| Crystal | Symmetry | Case | Theory | Calculated E<sub>g</sub> [eV] | experiment |
|---|---|---|---|---|---|
| 2H-TaS<sub>2</sub> | - | +1% biaxial strain parallel to (0001) | HSE06+D3(BJ) | 0.00 | - |
| orthorhombic IrF<sub>4</sub> | Fdd2, orthorhombic | - | DFT (r2SCAN) | 0.30 | - |
| cubic CuAlF<sub>4</sub> | P-43m, cubic | - | B3LYP | 2.56 | - |
| tetragonal ordered In<sub>0.75</sub>Al<sub>0.25</sub>As<sub>0.5</sub>Sb<sub>0.5</sub> | P-4m2, tetragonal | - | GW (G₀W₀@r²SCAN) | 0.64 | - |
| triclinic FeS<sub>6</sub>F<sub>2</sub> | P-1, triclinic | treated as non-magnetic | hybrid DFT (HSE06) | 2.20 | - |
| Nb4B2GeSe | P-6m2 | - | DFT (r2SCAN) | 0.00 | - |
| Sc3IrZn2 | P4/mmm | - | DFT (r2SCAN) | 0.00 | - |
| BaPbF6 | R-3 | - | hybrid DFT (HSE06) | 5.24 | - |
| tetragonal Zr<sub>2</sub>Pt<sub>2</sub>GaBi | I-42d, tetragonal | +2% biaxial strain parallel to (110) | DFT (PBEsol) | 0.74 | - |
| β-BaB<sub>2</sub>O<sub>4</sub> | - | -1% uniaxial deformation along [0001] | TASK | 7.54 | unstrained BaB2O4 (β, R3c): band gap = 6.2 eV |
| tetragonal Hf<sub>2</sub>MnPt<sub>9</sub> | P4/mmm, tetragonal | alternating spin-up and spin-down (110) planes | hybrid DFT (HSE06) | 0.00 | - |
| hexagonal Zr<sub>3</sub>PtNiCuAl<sub>3</sub> | P-6, hexagonal | - | hybrid DFT (HSE06) | 0.00 | - |
| tetragonal ordered AlAs<sub>0.75</sub>Sb<sub>0.25</sub> | P-4m2, tetragonal | - | DFT (PBEsol) | 0.95 | - |
| orthorhombic ScAgSe<sub>2</sub> | P2<sub>1</sub>2<sub>1</sub>2<sub>1</sub>, orthorhombic | - | GW (G₀W₀@r²SCAN) | 1.91 | - |
| monoclinic GeCl<sub>2</sub>Br<sub>2</sub> | C2/c, monoclinic | P = 1.5 GPa | HSE06+D3 | 4.61 | - |
| monoclinic Ge<sub>3</sub>Si<sub>2</sub>C | Cm, monoclinic | -1% biaxial strain parallel to (001) | DFT (r2SCAN) | 0.00 | - |
| rhombohedral Cd<sub>2</sub>BiSbO<sub>6</sub> | R-3, rhombohedral | - | WC | 1.67 | - |
| cubic Hg<sub>7</sub>Al | Fm-3m, cubic | with the lattice vectors of Au<sub>7</sub>Al | hybrid DFT (HSE06) | 0.00 | - |
| monoclinic CoPd<sub>2</sub> | C2/m, monoclinic | treated as non-magnetic | LAK | 0.00 | - |
| SrMgSn2Se4 | Cmmm | +3% biaxial strain in the (100) plane | DFT-LDA | 0.00 | - |
| tetragonal MgTaBi | P4/nmm, tetragonal | - | hybrid DFT (HSE06) | 0.00 | - |
| trigonal TaW<sub>2</sub>S<sub>4</sub>Se<sub>2</sub> | P3m1, trigonal | - | HSE03 | 0.00 | - |
| tetragonal Rb<sub>2</sub>SBr<sub>4</sub> | I4/mmm, tetragonal | +3% [100]/[001] shear strain | evGW@r²SCAN | 5.12 | - |
| RhAu3Cu4 | I4/mmm | - | HISS | 0.00 | - |
| VIrGe | P-42m | - | DFT (PBEsol) | 0.00 | - |
| Ba2AsVN4 | P4mm | - | hybrid DFT (HSE06) | 0.00 | - |
| monoclinic Cd<sub>3</sub>Se<sub>2</sub>S | Pm, monoclinic | - | hybrid DFT (HSE06) | 1.70 | - |
| monoclinic La<sub>3</sub>Cu<sub>2</sub>Zn<sub>4</sub> | C2/m, monoclinic | +1.2% [100]/[010] shear strain | hybrid DFT (HSE06) | 0.00 | - |
| tetragonal Ta<sub>2</sub>WGe<sub>2</sub> | P4/mbm, tetragonal | - | WC | 0.00 | - |
| Zn3CdHg2S6 | P1 | - | AM05 | 1.13 | - |
| Y2CoPt3Si4 | P-4m2 | - | HSE12s | 0.00 | - |
| tetragonal LaRuFeSi<sub>2</sub> | I-4m2, tetragonal | - | AM05 | 0.00 | - |